| crystal | space group | system | theory | nearest S–Cu separation [Å] | off-centre shift of sulfur relative to its lattice site [Å] |
|---|---|---|---|---|---|
| Cu | Fm-3m | substitutional Cl-S pair (both on Cu sites), 108-site supercell, pair separation 3.39 Å, lattice-site separation 3.57 Å, 4 common host neighbors | r2SCAN | 2.55 | 0.06 |